Computed values

ordered K₀.₅Rb₀.₅TlO (space group Cm, no. 8), biaxially strained by -1.6% in the (010) plane by EV93 → mean clamped-ion dielectric constant 4.735, directionally averaged long-wavelength refractive index 2.176